| Compound | Symmetry | Case | Method | Remark | Result | experiment |
|---|---|---|---|---|---|---|
| Ag4Cu3 | R-3m | neutral N interstitial, 28-atom cell | DFT-r2SCAN | - | largest atomic shift in the host crystal 0.141 Å | - |
| Ti3Cr2N5 | No. 71 | (001) face, t_film = 21.9 Å | MS-PBEl | - | DOS within ~0.2 eV of EF 0.322 states/eV per atom; spin polarisation in the vicinity of the Fermi level -29.24 %; highest spin moment of any atom 2.483 Bohr magnetons | - |
| FeSb2 | No. 58 | (001) face, t_film = 7.8 Å | DFT (LDA) | doubtful: the average over energy may be far from the value at the Fermi level itself, and can even change the other way | DOS within ~0.2 eV of EF 0.948 states/eV per atom | - |
| Ba2AuP | R3m | (11-20) surface, 6.8 Å film | DFT (LDA) | - | electron affinity χ 2.63 eV | - |
| Mg2Ga5 | No. 139 | neutral gallium vacancy (8-fold site), 28-atom supercell | DFT-r2SCAN | - | DOS within ~0.4 eV of EF 0.287 states/eV per atom | - |
| CoCuO3 | No. 148 | neutral cobalt vacancy, 40-atom simulation cell, with respect to the elemental phases | MS-B86bl | doubtful: it includes the strain energy of another functional's geometry | defect formation enthalpy ΔHf 3.66 eV | - |
| Al4HfZr2C6 | No. 160 | cadmium-on-aluminum substitution (site 2 of 4), on 1 of 16 sublattice sites | DFT-PBEsol | - | DOS within ~0.4 eV of EF 0.180 states/eV per atom | - |
| NiAuIn4 | No. 123 | (101) face, t_film = 7.3 Å | DFT-HSE06 | - | calculated band gap 0.00 eV | - |
| Ta3Ru4Al | R-3m | - | DFT-PBEsol | - | atomic volume 14.9 Å³ per atom | - |
| La2OSe2 | No. 36 | (110) face, t_film = 12.0 Å | HISS | - | calculated band gap 2.57 eV | - |
| RbRuCl6 | R-3m | - | DFT-r2SCAN | - | highest spin moment of any atom 1.898 Bohr magnetons | - |
| Ti5Ge | No. 65 | (100) face, t_film = 7.8 Å | HISS | doubtful: it includes the strain energy of another functional's geometry | surface energy per unit area 1.89 J/m² | - |
| La2GeS5 | No. 55 | - | DFT-PBEsol | - | bulk modulus B0 84 GPa | - |
| Hf2MoPd | No. 123 | - | DFT-PBEsol | - | atomic volume 17.6 Å³ per atom | - |
| NaCrF6 | Fm-3m | (001) surface, 8.1 Å film | DFT-HSE06 | - | magnetization M 0.12 Bohr magnetons per atom | - |
| CsPbBr3 | No. 63 | selenium-on-bromine substitution (4-fold site), on 1 of 18 sublattice sites | DFT-PBEsol | doubtful | substitution energy 2.36 eV | - |
| MoPt2SiGe2 | Pmc21 | (110) surface, 9.9 Å film | DFT-HSE06 | doubtful: it includes the strain energy of another functional's geometry | surface energy per unit area 1.89 J/m² | - |
| Pd2P | P31m | Zn substituting for Pd (11-fold site), 1 in 18 | DFT-PBEsol | - | substitution energy 0.87 eV | - |
| tetragonal YOCl | P4/nmm | - | DFT-r2SCAN | - | a-axis lattice constant 3.892 Å; c-axis length 6.695 Å | a = 3.903, c = 6.597 Å (PbFCl type) |
| BaInTaO5 | C2/c | (110) surface, 11.0 Å film | HSE12s | doubtful: it includes the strain energy of another functional's geometry | surface energy per unit area 0.80 J/m² | - |
| Pt2ZnSi2 | No. 12 | (110) face, t_film = 4.1 Å | DFT-HSE06 | - | calculated band gap 0.00 eV | - |
| Sn3Ge3Se2Te4 | No. 1 | neutral tellurium vacancy (site 3 of 4), 24-atom supercell | DFT-HSE06 | - | calculated largest spacing between adjacent energy levels near the Fermi level 0.547 eV; calculated ε(lowest unoccupied) − ε(highest occupied) 0.547 eV | - |
| LaYIn6 | P-6m2 | neutral Y-on-In antisite (site 2 of 2), 24-atom cell | OFR2 | - | DOS within ~0.4 eV of EF 0.467 states/eV per atom | - |
| ZnAlNO | No. 29 | (100) face, t_film = 5.5 Å | r2SCAN+D3(BJ)-ATM | - | calculated band gap 2.57 eV | - |